Computed values

transition-state theory with Eckart tunneling on PW6B95-D3(BJ)//ωB97X-D3(BJ) gives the gas-phase abstraction Si(CH3)4 + OH → Si(CH2)(CH3)3 + H2O a log10 of the rate constant in cm³ molecule⁻¹ s⁻¹ (100 °C, high-pressure limit) of -10.8, a log10 of the rate constant in cm³ molecule⁻¹ s⁻¹ (200 °C, high-pressure limit) of -11.0, a log10 of the rate constant in cm³ molecule⁻¹ s⁻¹ (300 °C, high-pressure limit) of -11.1 and a log10 of the rate constant in cm³ molecule⁻¹ s⁻¹ (400 °C, high-pressure limit) of -11.2. transition-state theory with Eckart tunneling on PW6B95-D3(BJ)//ωB97X-D3(BJ) predicts that the oxidative addition reaction Ir(CH₂CHCH₂)(CO)₃ + SiH₂Cl₂ → Ir(CH₂CHCH₂)(SiH₂Cl)Cl(CO)₃ in the gas phase (remark: the same calculation in ωB97M-V missed its lab check on rates; may be far slower at low pressure) has a log10 of the rate constant in cm³ molecule⁻¹ s⁻¹ (100 °C, high-pressure limit) of -31.0, a log10 of the rate constant in cm³ molecule⁻¹ s⁻¹ (200 °C, high-pressure limit) of -27.6, a log10 of the rate constant in cm³ molecule⁻¹ s⁻¹ (300 °C, high-pressure limit) of -25.4 and a log10 of the rate constant in cm³ molecule⁻¹ s⁻¹ (400 °C, high-pressure limit) of -23.8. transition-state theory with Eckart tunneling on PW6B95-D3(BJ)//ωB97X-D3(BJ) predicts that the gas-phase silylation HfF4 + SiH4 → Hf(SiH3)F3 + HF (remark: not checked against measurements) has a log10 of the rate constant in cm³ molecule⁻¹ s⁻¹ (100 °C, high-pressure limit) of -40.1, a log10 of the rate constant in cm³ molecule⁻¹ s⁻¹ (200 °C, high-pressure limit) of -34.1, a log10 of the rate constant in cm³ molecule⁻¹ s⁻¹ (300 °C, high-pressure limit) of -30.2 and a log10 of the rate constant in cm³ molecule⁻¹ s⁻¹ (400 °C, high-pressure limit) of -27.4. transition-state theory with Eckart tunneling on PBE0-D3(BJ)//ωB97X-D3(BJ) predicts that the gas-phase reaction Al(CH3CH(CH3)O)(CH3)2 + Si(OH)3(Si(OH)3) → Al(Si(OH)3)(CH3)2 + Si(OH)3(OCH(CH3)2) (second reactant: a molecular model of an oxygen vacancy, which is an Si-Si bond; surface modeled: silica) (remark: not checked against measurements; the pair has a much lower bound form, so the molecule may stay on the site instead; another of the model's groups binds in the highest saddle, which may lie too low; overstated, as the saddle lies below the reactants) has a log10 of the rate constant in cm³ molecule⁻¹ s⁻¹ (100 °C, high-pressure limit) of -15.4, a log10 of the rate constant in cm³ molecule⁻¹ s⁻¹ (200 °C, high-pressure limit) of -16.0, a log10 of the rate constant in cm³ molecule⁻¹ s⁻¹ (300 °C, high-pressure limit) of -16.3 and a log10 of the rate constant in cm³ molecule⁻¹ s⁻¹ (400 °C, high-pressure limit) of -16.6. transition-state theory with Eckart tunneling on PBE0-D3(BJ)//ωB97X-D3(BJ) predicts that the gas-phase reaction MoOCl4 + cyclo[OSiH2OSiH2OSiH2] → MoO(OSiH2OSiH2OSiH2Cl)Cl3 (second reactant: a molecular model of a siloxane ring of three Si; surface modeled: silica) (remark: not checked against measurements) has a log10 of the rate constant in cm³ molecule⁻¹ s⁻¹ (100 °C, high-pressure limit) of -24.5, a log10 of the rate constant in cm³ molecule⁻¹ s⁻¹ (200 °C, high-pressure limit) of -22.5, a log10 of the rate constant in cm³ molecule⁻¹ s⁻¹ (300 °C, high-pressure limit) of -21.2 and a log10 of the rate constant in cm³ molecule⁻¹ s⁻¹ (400 °C, high-pressure limit) of -20.2. transition-state theory with Eckart tunneling on PBE0-D3(BJ)//ωB97X-D3(BJ) gives the gas-phase reaction SiCl3(CH2CH2CH3) + cyclo[NHSiH2NHSiH2] → SiCl2(CH2CH2CH3)(NHSiH2NHSiH2Cl) (second reactant: a molecular model of a silazane ring of two Si; surface modeled: silicon nitride) (remark: not checked against measurements; a structure keeps a stray imaginary mode; part of the path wasn't followed, so the barrier may be higher) a log10 of the rate constant in cm³ molecule⁻¹ s⁻¹ (100 °C, high-pressure limit) of -19.7, a log10 of the rate constant in cm³ molecule⁻¹ s⁻¹ (200 °C, high-pressure limit) of -19.0, a log10 of the rate constant in cm³ molecule⁻¹ s⁻¹ (300 °C, high-pressure limit) of -18.4 and a log10 of the rate constant in cm³ molecule⁻¹ s⁻¹ (400 °C, high-pressure limit) of -18.0. transition-state theory with Eckart tunneling on r2SCAN-D4//ωB97X-D3(BJ) gives gas-phase silyl group transfer between ScCl₃ and Si₂H₆ producing Sc(SiH₃)Cl₂ and SiH₃Cl (remark: not checked against measurements) a log10 of the rate constant in cm³ molecule⁻¹ s⁻¹ (100 °C, high-pressure limit) of -28.1, a log10 of the rate constant in cm³ molecule⁻¹ s⁻¹ (200 °C, high-pressure limit) of -24.4, a log10 of the rate constant in cm³ molecule⁻¹ s⁻¹ (300 °C, high-pressure limit) of -22.5 and a log10 of the rate constant in cm³ molecule⁻¹ s⁻¹ (400 °C, high-pressure limit) of -21.2. transition-state theory with Eckart tunneling on PBE0-D3(BJ)//ωB97X-D3(BJ) predicts that the gas-phase ligand exchange SiBr4 + SiH2Cl2 → SiBr3Cl + SiH2BrCl (remark: not checked against measurements) has a log10 of the rate constant in cm³ molecule⁻¹ s⁻¹ (100 °C, high-pressure limit) of -38.3, a log10 of the rate constant in cm³ molecule⁻¹ s⁻¹ (200 °C, high-pressure limit) of -33.2, a log10 of the rate constant in cm³ molecule⁻¹ s⁻¹ (300 °C, high-pressure limit) of -29.9 and a log10 of the rate constant in cm³ molecule⁻¹ s⁻¹ (400 °C, high-pressure limit) of -27.5. transition-state theory with Eckart tunneling on PW6B95-D3(BJ)//ωB97X-D3(BJ) predicts that the ligand-exchange pathway from TiCl₄ + SiH₂I₂ to TiCl₃I + SiH₂ClI in the gas phase (remark: not checked against measurements) has a log10 of the rate constant in cm³ molecule⁻¹ s⁻¹ (100 °C, high-pressure limit) of -27.5, a log10 of the rate constant in cm³ molecule⁻¹ s⁻¹ (200 °C, high-pressure limit) of -24.9, a log10 of the rate constant in cm³ molecule⁻¹ s⁻¹ (300 °C, high-pressure limit) of -23.1 and a log10 of the rate constant in cm³ molecule⁻¹ s⁻¹ (400 °C, high-pressure limit) of -21.8. transition-state theory with Eckart tunneling on r2SCAN-D4//ωB97X-D3(BJ) predicts that the gas-phase reaction MoH2Cp2 + SiF(OSiH3)3 → MoHCp2F + SiH(OSiH3)3 (second reactant: a molecular model of a fluoride; surface modeled: silica) (remark: not checked against measurements) has a log10 of the rate constant in cm³ molecule⁻¹ s⁻¹ (100 °C, high-pressure limit) of -41.1, a log10 of the rate constant in cm³ molecule⁻¹ s⁻¹ (200 °C, high-pressure limit) of -35.9, a log10 of the rate constant in cm³ molecule⁻¹ s⁻¹ (300 °C, high-pressure limit) of -32.5 and a log10 of the rate constant in cm³ molecule⁻¹ s⁻¹ (400 °C, high-pressure limit) of -30.1. transition-state theory with Eckart tunneling on PBE0-D3(BJ)//ωB97X-D3(BJ) gives the gas-phase oxidative addition Pt(CH3)2(cod) + HCl → PtH(CH3)2(cod)Cl (cod: 1,5-cyclooctadiene) (remark: the same calculation in ωB97M-V missed its lab check on rates; may be far slower at low pressure) a log10 of the rate constant in cm³ molecule⁻¹ s⁻¹ (100 °C, high-pressure limit) of -26.3, a log10 of the rate constant in cm³ molecule⁻¹ s⁻¹ (200 °C, high-pressure limit) of -23.5, a log10 of the rate constant in cm³ molecule⁻¹ s⁻¹ (300 °C, high-pressure limit) of -21.6 and a log10 of the rate constant in cm³ molecule⁻¹ s⁻¹ (400 °C, high-pressure limit) of -20.3. transition-state theory with Eckart tunneling on r2SCAN-D4//ωB97X-D3(BJ) gives the gas-phase ligand exchange TiCpCl3 + Si2H6 → TiHCpCl2 + SiH3SiH2Cl (remark: not checked against measurements) a log10 of the rate constant in cm³ molecule⁻¹ s⁻¹ (100 °C, high-pressure limit) of -30.8, a log10 of the rate constant in cm³ molecule⁻¹ s⁻¹ (200 °C, high-pressure limit) of -27.6, a log10 of the rate constant in cm³ molecule⁻¹ s⁻¹ (300 °C, high-pressure limit) of -25.6 and a log10 of the rate constant in cm³ molecule⁻¹ s⁻¹ (400 °C, high-pressure limit) of -24.1. transition-state theory with Eckart tunneling on PBE0-D3(BJ)//ωB97X-D3(BJ) predicts that the protonolysis reaction ScCl₃(g) + HCOOH(g) → Sc(HCOO)Cl₂(g) + HCl(g) (remark: the same calculation in ωB97M-V missed its lab check on rates; in ωB97M-V at 300 °C it's limited by collisions, so only an upper bound; overstated, as the saddle lies below the reactants) has a log10 of the rate constant in cm³ molecule⁻¹ s⁻¹ (100 °C, high-pressure limit) of -9.4, a log10 of the rate constant in cm³ molecule⁻¹ s⁻¹ (200 °C, high-pressure limit) of -9.4, a log10 of the rate constant in cm³ molecule⁻¹ s⁻¹ (300 °C, high-pressure limit) of -9.4 and a log10 of the rate constant in cm³ molecule⁻¹ s⁻¹ (400 °C, high-pressure limit) of -9.5. transition-state theory with Eckart tunneling on r2SCAN-D4//ωB97X-D3(BJ) gives the gas-phase reaction Mo(CO)5 + Si(NH2)(OSiH3)3 → MoH(NHSi(OSiH3)3)(CO)5 (second reactant: a molecular model of an amino group on oxide; surface modeled: silicon oxynitride) (remark: not checked against measurements; the pair has a much lower bound form, so the molecule may stay on the site instead) a log10 of the rate constant in cm³ molecule⁻¹ s⁻¹ (100 °C, high-pressure limit) of -27.0, a log10 of the rate constant in cm³ molecule⁻¹ s⁻¹ (200 °C, high-pressure limit) of -24.8, a log10 of the rate constant in cm³ molecule⁻¹ s⁻¹ (300 °C, high-pressure limit) of -23.3 and a log10 of the rate constant in cm³ molecule⁻¹ s⁻¹ (400 °C, high-pressure limit) of -22.2. transition-state theory with Eckart tunneling on ωB97M-V//ωB97X-D3(BJ) gives the protonolysis reaction SiCl₄(g) + CH₃CH(CH₃)OH(g) → SiCl₃OCH(CH₃)₂(g) + HCl(g) (remark: this method missed its lab check on rates; part of the path wasn't followed, so the barrier may be higher) a log10 of the rate constant in cm³ molecule⁻¹ s⁻¹ (100 °C, high-pressure limit) of -23.0, a log10 of the rate constant in cm³ molecule⁻¹ s⁻¹ (200 °C, high-pressure limit) of -21.3, a log10 of the rate constant in cm³ molecule⁻¹ s⁻¹ (300 °C, high-pressure limit) of -20.3 and a log10 of the rate constant in cm³ molecule⁻¹ s⁻¹ (400 °C, high-pressure limit) of -19.5. transition-state theory with Eckart tunneling on ωB97M-V//ωB97X-D3(BJ) predicts that the gas-phase ligand exchange GeH4 + AlCl3 → GeH3Cl + AlHCl2 (remark: not checked against measurements) has a log10 of the rate constant in cm³ molecule⁻¹ s⁻¹ (100 °C, high-pressure limit) of -24.2, a log10 of the rate constant in cm³ molecule⁻¹ s⁻¹ (200 °C, high-pressure limit) of -21.8, a log10 of the rate constant in cm³ molecule⁻¹ s⁻¹ (300 °C, high-pressure limit) of -20.1 and a log10 of the rate constant in cm³ molecule⁻¹ s⁻¹ (400 °C, high-pressure limit) of -19.0. transition-state theory with Eckart tunneling on PBE0-D3(BJ)//ωB97X-D3(BJ) gives the protolytic cleavage of a ligand from IrF₆ by CH₃CH(CH₃)OH yielding Ir(CH₃CH(CH₃)O)F₅ and HF in the gas phase (remark: the same calculation in ωB97M-V missed its lab check on rates; strong spin-orbit coupling is left out) a log10 of the rate constant in cm³ molecule⁻¹ s⁻¹ (100 °C, high-pressure limit) of -27.7, a log10 of the rate constant in cm³ molecule⁻¹ s⁻¹ (200 °C, high-pressure limit) of -24.6, a log10 of the rate constant in cm³ molecule⁻¹ s⁻¹ (300 °C, high-pressure limit) of -22.6 and a log10 of the rate constant in cm³ molecule⁻¹ s⁻¹ (400 °C, high-pressure limit) of -21.1. transition-state theory with Eckart tunneling on ωB97M-V//ωB97X-D3(BJ) gives the gas-phase reaction Hf(CH3)2Cp2 + B(OH)(OSiH3)2 → Hf(OB(OSiH3)2)(CH3)2Cp + CpH (second reactant: a molecular model of boron's hydroxyl; surface modeled: silica) (remark: not checked against measurements; part of the path wasn't followed, so the barrier may be higher) a log10 of the rate constant in cm³ molecule⁻¹ s⁻¹ (100 °C, high-pressure limit) of -27.3, a log10 of the rate constant in cm³ molecule⁻¹ s⁻¹ (200 °C, high-pressure limit) of -25.0, a log10 of the rate constant in cm³ molecule⁻¹ s⁻¹ (300 °C, high-pressure limit) of -23.5 and a log10 of the rate constant in cm³ molecule⁻¹ s⁻¹ (400 °C, high-pressure limit) of -22.4. transition-state theory with Eckart tunneling on ωB97M-V//ωB97X-D3(BJ) (ωB97X-V for some structures) gives the gas-phase reaction Ru(cymene) + Si(NH2)4 → RuH(NHSi(NH2)3)(cymene) (second reactant: a molecular model of an amino group; surface modeled: silicon nitride; cymene: p-cymene) (remark: not checked against measurements; another of the model's groups binds in the highest saddle, which may lie too low; needs a change of spin, so may be far slower; overstated, as the saddle lies below the reactants) a log10 of the rate constant in cm³ molecule⁻¹ s⁻¹ (100 °C, singlet path, high-pressure limit) of -9.6, a log10 of the rate constant in cm³ molecule⁻¹ s⁻¹ (200 °C, singlet path, high-pressure limit) of -9.5, a log10 of the rate constant in cm³ molecule⁻¹ s⁻¹ (300 °C, singlet path, high-pressure limit) of -9.9 and a log10 of the rate constant in cm³ molecule⁻¹ s⁻¹ (400 °C, singlet path, high-pressure limit) of -10.7. transition-state theory with Eckart tunneling on r2SCAN-D4//ωB97X-D3(BJ) gives the gas-phase ligand exchange MoO2F2 + Zn(C2H5)2 → MoO2(C2H5)F + Zn(C2H5)F (remark: not checked against measurements; a lower saddle may exist; overstated, as the saddle lies below the reactants) a log10 of the rate constant in cm³ molecule⁻¹ s⁻¹ (100 °C, high-pressure limit) of -13.7, a log10 of the rate constant in cm³ molecule⁻¹ s⁻¹ (200 °C, high-pressure limit) of -14.1, a log10 of the rate constant in cm³ molecule⁻¹ s⁻¹ (300 °C, high-pressure limit) of -14.3 and a log10 of the rate constant in cm³ molecule⁻¹ s⁻¹ (400 °C, high-pressure limit) of -14.4. transition-state theory with Eckart tunneling on ωB97M-V//ωB97X-D3(BJ) predicts that the gas-phase reaction Si(CH3)3(OCH3) + SiH(NH2)3 → SiH(CH3)3 + Si(NH2)3(OCH3) (second reactant: a molecular model of a hydride on nitride; surface modeled: silicon nitride) (remark: not checked against measurements) has a log10 of the rate constant in cm³ molecule⁻¹ s⁻¹ (100 °C, high-pressure limit) of -31.5, a log10 of the rate constant in cm³ molecule⁻¹ s⁻¹ (200 °C, high-pressure limit) of -28.3, a log10 of the rate constant in cm³ molecule⁻¹ s⁻¹ (300 °C, high-pressure limit) of -26.2 and a log10 of the rate constant in cm³ molecule⁻¹ s⁻¹ (400 °C, high-pressure limit) of -24.7. transition-state theory with Eckart tunneling on r2SCAN-D4//ωB97X-D3(BJ) predicts that the protonolysis reaction SiCl(CH₃)₃(g) + HI(g) → SiI(CH₃)₃(g) + HCl(g) (remark: the same calculation in ωB97M-V missed its lab check on rates) has a log10 of the rate constant in cm³ molecule⁻¹ s⁻¹ (100 °C, high-pressure limit) of -32.9, a log10 of the rate constant in cm³ molecule⁻¹ s⁻¹ (200 °C, high-pressure limit) of -28.7, a log10 of the rate constant in cm³ molecule⁻¹ s⁻¹ (300 °C, high-pressure limit) of -25.9 and a log10 of the rate constant in cm³ molecule⁻¹ s⁻¹ (400 °C, high-pressure limit) of -23.9. transition-state theory with Eckart tunneling on PBE0-D3(BJ)//ωB97X-D3(BJ) gives the ligand-exchange pathway from MoO₂Br₂ + Zn(C₂H₅)₂ to MoO₂(C₂H₅)Br + Zn(C₂H₅)Br in the gas phase (remark: not checked against measurements) a log10 of the rate constant in cm³ molecule⁻¹ s⁻¹ (100 °C, high-pressure limit) of -16.6, a log10 of the rate constant in cm³ molecule⁻¹ s⁻¹ (200 °C, high-pressure limit) of -16.5, a log10 of the rate constant in cm³ molecule⁻¹ s⁻¹ (300 °C, high-pressure limit) of -16.4 and a log10 of the rate constant in cm³ molecule⁻¹ s⁻¹ (400 °C, high-pressure limit) of -16.4. transition-state theory with Eckart tunneling on r2SCAN-D4//ωB97X-D3(BJ) gives the gas-phase silylation Ti(N(CH3)2)2Cl2 + SiH4 → Ti(N(CH3)2)(SiH3)Cl2 + HN(CH3)2 (remark: not checked against measurements) a log10 of the rate constant in cm³ molecule⁻¹ s⁻¹ (100 °C, high-pressure limit) of -32.1, a log10 of the rate constant in cm³ molecule⁻¹ s⁻¹ (200 °C, high-pressure limit) of -28.2, a log10 of the rate constant in cm³ molecule⁻¹ s⁻¹ (300 °C, high-pressure limit) of -25.6 and a log10 of the rate constant in cm³ molecule⁻¹ s⁻¹ (400 °C, high-pressure limit) of -23.7. transition-state theory with Eckart tunneling on r2SCAN-D4//ωB97X-D3(BJ) predicts that the gas-phase reaction H2O + Si(OCH3)(OSiH3)3 → CH3OH + Si(OH)(OSiH3)3 (second reactant: a molecular model of a methoxy group; surface modeled: silica) (remark: not checked against measurements) has a log10 of the rate constant in cm³ molecule⁻¹ s⁻¹ (100 °C, high-pressure limit) of -26.4, a log10 of the rate constant in cm³ molecule⁻¹ s⁻¹ (200 °C, high-pressure limit) of -24.0, a log10 of the rate constant in cm³ molecule⁻¹ s⁻¹ (300 °C, high-pressure limit) of -22.4 and a log10 of the rate constant in cm³ molecule⁻¹ s⁻¹ (400 °C, high-pressure limit) of -21.2. transition-state theory with Eckart tunneling on PW6B95-D3(BJ)//ωB97X-D3(BJ) gives the gas-phase abstraction Pt(CH3)2(cod) + OH → Pt(cyclo[CH2CH2CHCHCH2CHCHCH])(CH3)2 + H2O (cod: 1,5-cyclooctadiene) (remark: not checked against measurements; overstated, as the saddle lies below the reactants) a log10 of the rate constant in cm³ molecule⁻¹ s⁻¹ (100 °C, high-pressure limit) of -10.0, a log10 of the rate constant in cm³ molecule⁻¹ s⁻¹ (200 °C, high-pressure limit) of -10.6, a log10 of the rate constant in cm³ molecule⁻¹ s⁻¹ (300 °C, high-pressure limit) of -10.9 and a log10 of the rate constant in cm³ molecule⁻¹ s⁻¹ (400 °C, high-pressure limit) of -11.2. transition-state theory with Eckart tunneling on ωB97M-V//ωB97X-D3(BJ) gives the gas-phase abstraction Pt(CH3)2(cod) + CH3 → Pt(cyclo[CH2CH2CHCHCH2CHCHCH])(CH3)2 + CH4 (cod: 1,5-cyclooctadiene) (remark: not checked against measurements) a log10 of the rate constant in cm³ molecule⁻¹ s⁻¹ (100 °C, high-pressure limit) of -17.2, a log10 of the rate constant in cm³ molecule⁻¹ s⁻¹ (200 °C, high-pressure limit) of -16.5, a log10 of the rate constant in cm³ molecule⁻¹ s⁻¹ (300 °C, high-pressure limit) of -15.9 and a log10 of the rate constant in cm³ molecule⁻¹ s⁻¹ (400 °C, high-pressure limit) of -15.4. transition-state theory with Eckart tunneling on PBE0-D3(BJ)//ωB97X-D3(BJ) predicts that the gas-phase oxidative addition Ru(chd)(CO)2 + H2O → RuH(chd)(OH)(CO)2 (chd: 1,3-cyclohexadiene) (remark: the same calculation in ωB97M-V missed its lab check on rates; part of the path wasn't followed, so the barrier may be higher; may be far slower at low pressure) has a log10 of the rate constant in cm³ molecule⁻¹ s⁻¹ (100 °C, high-pressure limit) of -28.4, a log10 of the rate constant in cm³ molecule⁻¹ s⁻¹ (200 °C, high-pressure limit) of -25.3, a log10 of the rate constant in cm³ molecule⁻¹ s⁻¹ (300 °C, high-pressure limit) of -23.3 and a log10 of the rate constant in cm³ molecule⁻¹ s⁻¹ (400 °C, high-pressure limit) of -21.8. transition-state theory with Eckart tunneling on PBE0-D3(BJ)//ωB97X-D3(BJ) gives the gas-phase ligand exchange VCl4 + Al(CH3)3 → V(CH3)Cl3 + Al(CH3)2Cl (remark: not checked against measurements; part of the path wasn't followed, so the barrier may be higher; overstated, as the saddle lies below the reactants) a log10 of the rate constant in cm³ molecule⁻¹ s⁻¹ (100 °C, high-pressure limit) of -12.9, a log10 of the rate constant in cm³ molecule⁻¹ s⁻¹ (200 °C, high-pressure limit) of -13.3, a log10 of the rate constant in cm³ molecule⁻¹ s⁻¹ (300 °C, high-pressure limit) of -13.5 and a log10 of the rate constant in cm³ molecule⁻¹ s⁻¹ (400 °C, high-pressure limit) of -13.7. transition-state theory with Eckart tunneling on r2SCAN-D4//ωB97X-D3(BJ) predicts that the gas-phase addition reaction of OsO₄ with H₂O giving OsO₃(OH)₂ (remark: not checked against measurements; may be far slower at low pressure) has a log10 of the rate constant in cm³ molecule⁻¹ s⁻¹ (100 °C, high-pressure limit) of -26.2, a log10 of the rate constant in cm³ molecule⁻¹ s⁻¹ (200 °C, high-pressure limit) of -23.4, a log10 of the rate constant in cm³ molecule⁻¹ s⁻¹ (300 °C, high-pressure limit) of -21.5 and a log10 of the rate constant in cm³ molecule⁻¹ s⁻¹ (400 °C, high-pressure limit) of -20.1. transition-state theory with Eckart tunneling on ωB97M-V//ωB97X-D3(BJ) gives the gas-phase reaction Si(CH3)3(NHSi(CH3)3) + SiF(OH)(OSiH3)2 → Si(CH3)3(OSiF(OSiH3)2) + Si(CH3)3(NH2) (second reactant: a molecular model of a silanol beside a fluoride; surface modeled: silica) (remark: not checked against measurements) a log10 of the rate constant in cm³ molecule⁻¹ s⁻¹ (100 °C, high-pressure limit) of -25.8, a log10 of the rate constant in cm³ molecule⁻¹ s⁻¹ (200 °C, high-pressure limit) of -24.3, a log10 of the rate constant in cm³ molecule⁻¹ s⁻¹ (300 °C, high-pressure limit) of -23.3 and a log10 of the rate constant in cm³ molecule⁻¹ s⁻¹ (400 °C, high-pressure limit) of -22.6. transition-state theory with Eckart tunneling on PW6B95-D3(BJ)//ωB97X-D3(BJ) gives the protonolysis reaction PtCl₂(CO)₂(g) + HCOOH(g) → Pt(HCOO)Cl(CO)₂(g) + HCl(g) (remark: the same calculation in ωB97M-V missed its lab check on rates) a log10 of the rate constant in cm³ molecule⁻¹ s⁻¹ (100 °C, high-pressure limit) of -21.6, a log10 of the rate constant in cm³ molecule⁻¹ s⁻¹ (200 °C, high-pressure limit) of -20.2, a log10 of the rate constant in cm³ molecule⁻¹ s⁻¹ (300 °C, high-pressure limit) of -19.3 and a log10 of the rate constant in cm³ molecule⁻¹ s⁻¹ (400 °C, high-pressure limit) of -18.6.